First-principles data

Formula & Space group & Case & Theory & Remark & Result \\
\hline
Y3TiCo8 & R3m & at 2.5 GPa & PET-OMat-S (machine-learned potential) & - & V/N 14.1 Å^3/atom \\
monoclinic PbCdSn₂Se₄ & P2, no. 3 & - & LDA & doubtful: it includes the strain energy of another functional's geometry & formation enthalpy -0.49 eV atom⁻¹ \\
monoclinic C₂₆H₂₀N₂O₄S₄ & C2/c, no. 15 & - & r²SCAN+D3(BJ) & - & formation enthalpy -0.17 eV atom⁻¹ \\
cubic K₃SbO₄ & P-43n, no. 218 & biaxially strained by -1.5% in the (001) plane & GGA-PBEsol & - & calculated E_gap 2.68 eV \\
monoclinic AgAlGeO₄ & C2, no. 5 & - & MACE-MPA-0 (machine-learned potential) & - & V/N 15.0 Å^3/atom \\
monoclinic GaSeBr₇ & Pc, no. 7 & uniaxially strained by +2% along [100] & LDA & - & calculated min. direct gap 2.088 eV \\
SnPtTe4 & C2/m & - & SCAN+rVV10 & - & formation enthalpy -0.30 eV atom⁻¹ \\
YMnCuAs2 & I-4m2 & - & HSE06 & not the ground state & D(E) averaged from about 0.2 eV below to about 0.2 eV above E_F 0.398 states/eV per atom; spin polarization around the Fermi energy -36.06 %; maximum local spin moment 3.960 μB \\
CdGe2 & R-3m & - & r²SCAN-L & - & V/N 22.8 Å^3/atom \\
rhombohedral TiRuNiSi₃ & R3m, no. 160 & at the lattice parameters of WRuNiSi₃ & HSE06 & - & calculated E_gap 0.00 eV \\
orthorhombic CdHg₂Se₃ & F222, no. 22 & - & GGA-PBEsol & - & V/N 22.6 Å^3/atom \\
Sn2S3Te & P3m1 & - & vdW-DF3-opt2 & - & V/N 25.0 Å^3/atom \\
hexagonal UAgAl & P6₃/mmc, no. 194 & - & WC & - & magnetic moment per atom 0.91 μB/atom \\
cinnabar (mercury sulfide) & - & [1-100], [11-20] shear strain component = +3% & MS0 & - & hole effective mass m_h* harmonically averaged over directions 1.101 m_e \\
C18H10Cl2P2O4 & P21/c & - & rVV10 & - & bulk modulus B_0 14 GPa \\
LaAgSeSO8 & P3m1 & +2.4% biaxial strain in the (0001) plane & r²SCAN & - & strain energy per atom 4.538 meV/atom; avg. in-plane stress (+ = tension) 1.988 GPa \\
cubic SrNi₃O₄ & Pm-3n, no. 223 & at the lattice parameters of CaNi₃O₄ & HSE06 & - & maximum local spin moment 0.000 μB \\
monoclinic AuAg & P2₁/m, no. 11 & - & LDA & doubtful & average Fermi velocity 11.16 10⁵ m/s \\
stannite Cu2ZnSiTe4 & I-42m & +3% biaxial strain in the (110) plane & AM05 & - & V/N 27.3 Å^3/atom \\
tetragonal Ti₂WP₂ & P4/mbm, no. 127 & - & GGA-PBEsol & - & V/N 13.8 Å^3/atom \\
rhombohedral LiLaO₂ & R-3m, no. 166 & - & MACE-MPA-0+D3(BJ) (machine-learned potential) & doubtful: the cell is unstable against strain in DFT & isotropic shear modulus μ (Hill approximation) 23.81 GPa; Young's modulus (Voigt–Reuss–Hill average) 64.30 GPa; C11 175.1 GPa; C12 77.36 GPa; C13 36.09 GPa; C33 74.15 GPa \\
alpha-oxygen & - & -4.5% biaxial (100) strain at constant perpendicular cell length & rVV10 & - & maximum local spin moment 0.645 μB \\
orthorhombic FeIr₂Co & Pmmn, no. 59 & - & GGA-PBEsol & - & maximum first-shell bond length around iron 2.655 Å \\
rhombohedral In₇P₂As₄Sb & R3m, no. 160 & at a pressure of 2 GPa & r²SCAN & - & a 4.275 Å; unit-cell parameter c 73.50 Å; mass density 5.511 g/cm^3; average nearest-neighbor distance ⟨d_NN⟩ 2.596 Å; shortest Sb–X distance (X in the first shell) 2.720 Å; maximum first-shell bond length around antimony 2.796 Å \\